Simulation summary

Compound  Space group  Case  Theory  Remark  Result
KLuSe3Zn  Cmcm  -  r²SCAN  -  modulus of elasticity in shear 13 GPa; Young's modulus 34 GPa
Ca2MgO3  P-3m1  interstitial O  the study of a defect in DD-RSH-CAM (with r2SCAN's lattice and size correction)  -  depth of the defect donor level below the conduction band edge (DD-RSH-CAM functional) 5.86 eV; defect acceptor level above the VBM (DD-RSH-CAM) 4.80 eV; min(ET − EV, EC − ET) for the deepest defect level in DD-RSH-CAM 2.78 eV
GeHg2Te4  I-42m  -  r2SCAN+rVV10  -  ΔHf -0.10 eV atom⁻¹
Mg15HgW8O40  Cm  -  r2SCANh  -  ΔHf -2.55 eV atom⁻¹
AgCrP2Se6  C2  -  r2SCAN+rVV10  -  density ρ 4.96 g cm⁻³; energy above the convex hull of competing phases -42 meV/atom; cohesive energy 3.38 eV atom⁻¹
CdHo4S2  Cmcm  -  r²SCAN  -  ΔHf -1.42 eV atom⁻¹
Sr4Zr3O10  Fmm2  -  HSE  -  calculated minimum direct band gap 5.19 eV; calculated SOC-corrected band gap 4.85 eV
MnO36Zn35  P3m1  -  r²SCAN  or more  mh* along the heaviest direction 50 m_e
CuTa2Te4  P2_1/m  -  GGA-PBEsol  -  density ρ 9.48 g cm⁻³; energy above the convex hull of competing phases 31 meV/atom; density of states at the Fermi level 0.35 per eV per atom
pyrochlore Lu2O7Zr2  -  -  HSE  -  calculated band-gap energy 4.00 eV
ordered Cu2Hg0.6Zn0.4SnS4  C2  point defect H_i  r2SCAN, against HSE06's band edges  -  H⁺ interstitial formation energy at the valence band edge 0.82 eV
Ni7Pt3  Pmm2  point defect Al_i  r²SCAN  with one Pt atom pushed out of its site  intercalation voltage for one added Al atom -0.32 V; V(host + one Al atom) − V(host) 20.8 Å^3
Ba2Ti3Nb4O18  P21/c  -  an optimally tuned hybrid with spin-orbit coupling  -  calculated band-gap energy 4.70 eV
ordered CdGeAs0.5P1.5  C2  -  HSE  -  ΔHf -0.15 eV atom⁻¹
CaF7HfTl  Cmcm  -  r²SCAN  -  ΔHf -3.74 eV atom⁻¹
K2HgGeS4  I-42m  -  r2SCAN+rVV10  -  total magnetic moment per atom 0.00 Bohr magnetons per atom